Calculated properties

NaYZn(SO4)3 [No. 161] by r2SCAN -> ΔEf -1.99 eV atom⁻¹
Be3(SH)2Se2 [No. 43] by HSE06 -> calculated band-gap energy 4.18 eV
LuGaZrSn4O13 [No. 12], (201) face by r2SCAN (remark: may be polar) -> γ_surf 1.30 J/m^2
yttrium hafnium nitride Y2Hf2N3 [No. 12], (201) face by r2SCAN -> vacuum work function 3.24 eV
sodium zirconium tin oxide Na2ZrSn2O7 [No. 2] by HSE06 -> calculated band-gap energy 4.62 eV
Mo-Ga compound MoGa2 [No. 63] by r2SCAN -> ΔEf -0.18 eV atom⁻¹
Cs-Bi compound Cs3Bi [No. 221] by HSE06 -> ΔEf -0.24 eV atom⁻¹
yttrium copper gallium oxide Y11CuGa20O48 [No. 5] by r2SCANh -> ΔEf -2.71 eV atom⁻¹
PtZn3 [Pmmn], (101) surface by r2SCAN -> γ_surf 1.02 J/m^2
Li2CuAl3Ge6N12 [No. 7], (010) face by r2SCAN -> ionization energy 4.79 eV
Co5Ge [P-62m], (0001) surface by r2SCAN -> γ_surf 1.74 J/m^2
Cu4Mg8Al3SiSe16 [No. 1] by r2SCANh -> cell volume per atom 24.0 Å^3/atom
Cs3Ca2Br2Cl5 [I4/mmm] by r2SCAN+rVV10 -> ΔEf -2.53 eV atom⁻¹
Lu3V8SiO24 [P1] by HSE06 -> calculated Eg^dir 2.42 eV, ρ 5.42 g/cm^3, energy relative to the most stable decomposition products 122 meV atom⁻¹
radium tin oxide RaSn2O5 [No. 2], (001) face by r2SCAN -> ionisation energy I at the semilocal level 3.75 eV, semilocal electron affinity χ = E_vac − EC 1.12 eV
YCuP2S6 [No. 4] by HSE06 -> calculated band-gap energy 3.33 eV